| compound | space group | theory | remark | B/G | compressional wave velocity [km s⁻¹] | shear-wave speed cs [km s⁻¹] | mean sound speed [km s⁻¹] | TD [K] | minimum lattice thermal conductivity [W/mK] |
|---|---|---|---|---|---|---|---|---|---|
| Ca4 Ge1 In3 | Pmm2, #25 | r²SCAN | metallic, and in good metals electrons carry most of the heat | 1.76 | 4.06 | 2.31 | 2.56 | 248 | 0.51 |
| CaLa2Ru | P21/m | r²SCAN | metallic, and in good metals electrons carry most of the heat | 2.28 | 2.82 | 1.49 | 1.66 | 152 | 0.31 |
| tritin tetraoxide (Sn3O4) | Pbam, #55 | r²SCAN | - | 2.42 | 3.24 | 1.67 | 1.87 | 219 | 0.57 |
| Ag6 Co1 F12 | P-1, #2 | r2SCAN+U | metallic, and in good metals electrons carry most of the heat | 4.77 | 3.90 | 1.58 | 1.79 | 219 | 0.67 |
| Co1 Pd1 Zr4 | P4/mcc, #124 | r²SCAN | metallic, and in good metals electrons carry most of the heat | 6.05 | 4.48 | 1.65 | 1.87 | 208 | 0.60 |
| Ca2MgAu4Ga3 | P-4m2 | r²SCAN | metallic, and in good metals electrons carry most of the heat | 4.12 | 3.40 | 1.46 | 1.65 | 178 | 0.47 |
| Cs5 P3 Si1 | Pnma, #62 | r2SCAN+rVV10 | - | 2.21 | 2.74 | 1.45 | 1.62 | 147 | 0.29 |
| ordered HgTe0.2Se0.8 | P3m1, #156 | r2SCAN+rVV10 | metallic, and in good metals electrons carry most of the heat | 4.27 | 2.87 | 1.21 | 1.37 | 131 | 0.30 |